When bixbyite indium sesquioxide is calculated with DFT-HSE06, the calculated widest gap in the density of states around EF is 2.569 eV and the calculated occupied-unoccupied gap is 2.569 eV. When In2O3 (Ia-3) is measured, the band gap is 2.8 eV (indirect). We ran HISS on a (11-20)-oriented surface of Ti2NbMoC4 (R-3m, No. 166) (7.7 Å slab) (remark: doubtful: it includes the strain energy of another functional's geometry) and found that its specific surface energy is 3.59 J/m2. When Sr substituting for Mg in chalcopyrite MgSiP2 (I-42d) (1 in 10) is calculated with MACE-MPA-0+D3(BJ) (machine-learned potential), the energy of substitution is 0.01 eV. We ran DFT-r2SCAN on AgMnSe2 (P-3m1, No. 164) and found that its length of lattice vector a is 3.819 angstrom and its c lattice constant is 6.429 angstrom. We ran DFT-PBEsol on the (10-10) surface of Mg2Pd3Sn (P-3m1) (11.7 Å film) and found that its density of states within about 0.2 eV of the Fermi energy is 0.377 states/eV per atom. When Cs2ZnSnTe4 (I-42m, No. 121) is calculated with WC (remark: doubtful: it includes the strain energy of another functional's geometry), the E_f is -0.61 eV per atom. When the (010) surface of Ru3CuAl8 (Immm) (12.5 Å film) is calculated with AM05 (remark: doubtful: it includes the strain energy of another functional's geometry), the specific surface energy is 1.89 J/m2. When a (101)-oriented surface of Ca3Y (P4/nmm, No. 129) (11.1 Å slab) is calculated with DFT-PBEsol, the vacuum work function is 2.78 eV. When a neutral Ta vacancy (VTa) (site 1 of 3) in Hf3Ta4NbC8 (P2/m, No. 10) (32 atoms per supercell) is calculated with DFT-r2SCAN, the mean outward NN displacement Δr around the defect is 0.066 angstrom and the maximum change in position of a host atom is 0.105 angstrom. When a neutral S vacancy (VS) (site 2 of 3) in Ta2W2S3Se5 (P3m1, No. 156) (36 atoms per supercell) is calculated with r2SCAN+rVV10, the density of states within about 0.4 eV of the Fermi energy is 0.352 states/eV per atom. When a (11-20)-oriented surface of CdGa2HfO6 (P-3m1, No. 164) (5.1 Å slab) is calculated with DFT-HSE06, the average distance from each atom to its closest neighbor is 1.892 angstrom, the geometric slab thickness excluding atomic radii is 4.051 angstrom and the shortest interatomic contact is 1.772 angstrom. When a neutral Ti vacancy (VTi) in WTi2SnS8 (C2/m, No. 12) (36-atom cell, chemical potentials of the pure elements) is calculated with r2SCAN+SOC (remark: doubtful: it includes the strain energy of another functional's geometry), the defect formation energy is 5.94 eV. When a (11-20)-oriented surface of LaCoPoO6 (P312, No. 149) (10.4 Å slab) is calculated with vdW-DF2, the E_vac − E_CBM is 5.64 eV. When a (110)-oriented surface of MgNb2Ir3 (P4/mmm, No. 123) (8.2 Å slab) is calculated with r2SCAN+SOC, the calculated Eg is 0.00 eV. When a neutral As vacancy in Ca2AlGeAs (P-1) (30-atom cell, from the pure elements) is calculated with SCAN+rVV10 (remark: doubtful: it includes the strain energy of another functional's geometry), the defect formation energy is 3.24 eV. We ran PBEsol+DMFT on Zn substituting for Pd (next to 12 Pd) in CoPd3 (P4/mmm) (1 in 24) and found that its largest long-lived d-shell local moment in the paramagnetic state is 1.869 Bohr magnetons and its maximum equal-time d-shell moment is 2.002 Bohr magnetons.